m-HfO2, substitutional In on the Hf site (InHf), charge 0, spin 1/2, about C1 symmetry, nucleus: O with 2 Hf at 2.03 to 2.08 Å and 1 In at 2.09 Å, 2.72 Å from the atom with the most spin
functional: r²SCAN on HSE06 geometries
remark: a lower, rearranged state exists; in a test radical the isotropic part was over 25% off the all-electron value
isotropic ¹⁷O hyperfine coupling a: -7.03 MHz
axial ¹⁷O hyperfine coupling b (A∥ = a + 2b): -5.71 MHz

alpha-quartz SiO2 (space group P3221), Zr on Si's site next to a vacancy of Si, charge -1, spin 1/2, about C1 symmetry, nucleus: O with 1 O at 1.32 Å and 1 Si at 1.71 Å, 1.32 Å from the atom with the most spin
functional: DD-PBE0 on HSE06 geometries
isotropic ¹⁷O hyperfine coupling a: -39.3 MHz
axial ¹⁷O hyperfine coupling b (A∥ = a + 2b): -54.0 MHz
quadrupole coupling eQVzz/h of ¹⁷O: -14.3 MHz
net spin on the atom (in its Voronoi cell): 0.275 electrons